Simulation summary

Cu3TaTe2Se2 in Cmm2 by r2SCAN+rVV10 -> net magnetic moment 0.00 μB per atom